Calculated properties

Crystal  Space group  Method  Remark  ΔE relative to P4/mmm [meV per atom]
BiAgSe₂  I4₁/amd, no. 141  r2SCAN+rVV10  doubtful: it includes the strain energy of another functional's geometry  -57.10